When C_Se in cubic ordered Mg₀.₁₂₅Zn₀.₈₇₅Se (F4̄3m, no. 216) (site 16e of an ordered alloy, neighbours 3×Zn and 1×Mg, ⟨d⟩ = 2.47 Å) is calculated with r2SCAN with HSE06 band edges (remark: a further charge may be stable), the minimum stable charge state is -2 e. When Pᵢ in cubic ordered ZnSe₀.₂₅S₀.₇₅ (P4̄3m, no. 215) (alloy with an ordered atomic arrangement) is calculated with DD-RSH-CAM (remark: a lower state may be missing; a further charge may be stable; this method missed its lab check), the minimum stable charge state is -1 e. We ran r2SCAN with HSE06 band edges on interstitial Fe in Si2CN4 (Aea2) (remark: a lower state may be missing; the carriers may be the host's own; a charge may not be stable) and found that its minimum stable charge state is -3 e. When Sb_Al in cubic ordered Ga₀.₂₅Al₀.₇₅P (P4̄3m, no. 215) (alloy with an ordered atomic arrangement) is calculated with DD-RSH-CAM (remark: a charge may not be stable), the minimum stable charge state is -1 e. When Ce_Al in monoclinic Al₃YN₄ (Cm, no. 8) (ordered compound, not a random alloy, Wyckoff site 2a, 4 × N at d_avg = 1.96 Å) is calculated with DD-RSH-CAM (remark: a charge may not be stable; not checked against measurements), the minimum stable charge state is -3 e. When Ga_Ti in rhombohedral lead zirconate titanate 50/50 (Pb₂ZrTiO₆) (R3m, no. 160) is calculated with DD-RSH-CAM (remark: a further charge may be stable; this method missed its lab check), the minimum stable charge state is -1 e. When interstitial Cl in ZrSiO4 (I41/amd) is calculated with hybrid DFT (HSE06) (remark: a lower state may be missing; the carriers may be the host's own; a charge may not be stable; a further charge may be stable; this method missed its lab check), the minimum stable charge state is -2 e. We ran r2SCAN+rVV10 with HSE06 band edges on Bi on Ga's site in GaAlSb2 (P-4m2) (an ordered alloy) and found that its minimum stable charge state is 0.00 e. We ran hybrid DFT (HSE06) on Siᵢ in cubic ordered Ga₀.₇₅Al₀.₂₅P (P4̄3m, no. 215) (alloy with an ordered atomic arrangement) (remark: a lower state may be missing; the guest may have taken a host atom's site; a charge may not be stable; this method missed its lab check) and found that its minimum stable charge state is -2 e. When Pdᵢ in hafnon (hafnium(IV) silicate) is calculated with r2SCAN with HSE06 band edges (remark: a lower state may be missing; a further charge may be stable; the carriers may be the host's own; a charge may not be stable), the minimum stable charge state is -4 e. When Ruᵢ in tetragonal ordered In₀.₅Al₀.₅P (P4̄m2, no. 115) is calculated with r2SCAN with HSE06 band edges (remark: a lower state may be missing; a charge may not be stable), the minimum stable charge state is -2 e. When Tiᵢ in zincblende cadmium(II) telluride (F4̄3m, no. 216) is calculated with hybrid DFT (HSE06) (remark: a lower state may be missing; a further charge may be stable; this method missed its lab check), the minimum stable charge state is 0.00 e. When Ptᵢ in cubic lanthanum sesquioxide (Ia3̄, no. 206) is calculated with DD-RSH-CAM (remark: a lower state may be missing; the guest may have taken a host atom's site; a further charge may be stable; this method missed its lab check), the minimum stable charge state is -2 e. We ran hybrid DFT (HSE06) on Ag_Nb in trigonal lithium metaniobate and found that its minimum stable charge state is -4 e. When H_As in tetragonal ordered AlSb₀.₅As₀.₅ (P4̄m2, no. 115) (alloy with an ordered atomic arrangement) is calculated with hybrid DFT (HSE06) (remark: a charge may not be stable; a further charge may be stable), the minimum stable charge state is -2 e. We ran r2SCAN with HSE06 band edges on Fᵢ in B-diniobium pentoxide (C2/c, no. 15) (remark: a lower state may be missing; a further charge may be stable) and found that its minimum stable charge state is -1 e. We ran hybrid DFT (HSE06) on Pt_Ta in ferroelectric lithium metatantalate (R3c, no. 161) (remark: a further charge may be stable) and found that its minimum stable charge state is -3 e. When W_Sb in stibnite diantimony trisulfide (Wyckoff 4c, CN = 5 (S), d_avg = 2.70 Å) is calculated with r2SCAN+rVV10 with HSE06 band edges (remark: the carriers may be the host's own), the minimum stable charge state is -2 e. When C_N in monoclinic ordered Ga₀.₁₂₅Al₀.₈₇₅N (Cm, no. 8) (ordered alloy, substitution at a 2a site surrounded by 3 aluminum and 1 gallium atoms, on average 1.91 Å away) is calculated with r2SCAN with HSE06 band edges (remark: this method missed its lab check), the minimum stable charge state is -1 e. We ran hybrid DFT (HSE06) on Ruᵢ in cubic ordered In₀.₂₅Al₀.₇₅P (P4̄3m, no. 215) (alloy with an ordered atomic arrangement) (remark: a lower state may be missing; a charge may not be stable; this method missed its lab check) and found that its minimum stable charge state is -2 e. We ran DD-RSH-CAM on vanadium substituting for magnesium in rutile magnesium difluoride (remark: this method missed its lab check) and found that its minimum stable charge state is 0.00 e. We ran r2SCAN+rVV10 with HSE06 band edges on I_S in 3R-moly disulfide (R3m, no. 160) (Wyckoff 3a site, 3-fold coordinated by Mo, mean neighbour distance 2.40 Å) (remark: a charge may not be stable; this method missed its lab check) and found that its minimum stable charge state is -1 e. When interstitial Pt in zinc-blende AlP (F-43m) is calculated with DD-RSH-CAM (remark: a lower state may be missing; this method missed its lab check), the minimum stable charge state is 0.00 e. We ran r2SCAN with HSE06 band edges on Coᵢ in magnesium aluminium oxide spinel (Fd3̄m, no. 227) (remark: a lower state may be missing) and found that its minimum stable charge state is -1 e.